compound & system & theory & remark & result \\
\hline
InSe/Al2Te3 heterobilayer with polar α-In2Se3-type Al2Te3 & 1×1 on 1×1, polar layer lattice-matched by strain and polarized toward InSe, contact on its tetrahedral side & r2SCAN+rVV10 & not checked against measurements; rough, as the gap is nearly or fully closed & CBM offset ΔE_CBM of InSe referenced to the polar layer -0.963 eV; E_C of InSe relative to E_vac on the polar-layer side of the stack -5.510 eV \\
GaS/α-In2Se3 heterostructure (monolayer on polar monolayer) & 2×2/√3×√3 interface, twist θ = 30°, polar sheet strained to commensurability, its P toward GaS, contact on its CN = 4 side & optB86b-vdW & not checked against measurements & CBM offset ΔE_CBM of GaS referenced to the polar layer 0.759 eV; E_C of GaS relative to E_vac on the polar-layer side of the stack -5.082 eV \\
Bi2Se3/α-In2Se3 heterostructure (monolayer on polar monolayer) & 1×1 on 1×1, polar layer lattice-matched by strain and polarized toward Bi2Se3, contact on its tetrahedral side & HSE06 on r2SCAN+rVV10 geometries & not checked against measurements & CBM offset ΔE_CBM of Bi2Se3 referenced to the polar layer -0.903 eV; E_C of Bi2Se3 relative to E_vac on the polar-layer side of the stack -6.303 eV \\
a stack of pseudomorphic In0.5Ga0.5As on InP(001) & interface 2 & TASK & the alloy is an ordered stand-in; not checked against measurements & conduction band offset (CBM of InP less that of In0.5Ga0.5As) 0.49 eV \\
coherently strained Al0.25Ga0.75N on GaN(0001) & IF1, GaN(0001) Ga-face/Al0.25Ga0.75N & TASK & the alloy is an ordered stand-in; not checked against measurements & conduction band offset (CBM of Al0.25Ga0.75N less that of GaN) 0.34 eV \\
a stack of pseudomorphic Ge on Si(001) & interface 2 & r2SCAN meta-GGA & not checked against measurements & conduction band offset (CBM of Si less that of Ge) -0.32 eV \\
BN/Ga2Se3 heterobilayer with polar α-In2Se3-type Ga2Se3 & √7×√7 on √3×√3 cells, rotated by 11°, the polar layer strained to fit, the polar layer's dipole towards BN, which lies on its fourfold side & rev-vdW-DF2 & not checked against measurements & CBM offset ΔE_CBM of BN referenced to the polar layer 2.772 eV; E_C of BN relative to E_vac on the polar-layer side of the stack -2.573 eV \\
PtS2/Ga2S3 heterobilayer with polar α-In2Se3-type Ga2S3 & 1×1 on 1×1, polar layer lattice-matched by strain and polarized toward PtS2, contact on its tetrahedral side & r2SCAN+rVV10 & not checked against measurements & CBM offset ΔE_CBM of PtS2 referenced to the polar layer -1.127 eV; E_C of PtS2 relative to E_vac on the polar-layer side of the stack -6.061 eV \\